Simulation summary

crystal; functional; result
rhombohedral FeBO3(0001) deposited on monoclinic VS4(11-1); r²SCAN+rVV10 with HSE06 band edges; "hole barrier from FeBO3 into VS4 -2.47 eV; electron barrier from VS4 into FeBO3 -0.291 eV"
Fm-3m Na2Se(110) on I-42d CuInSe2(110); r²SCAN+rVV10 with HSE06 band edges; "hole barrier from Na2Se into CuInSe2 -0.983 eV; electron barrier from CuInSe2 into Na2Se 1.22 eV"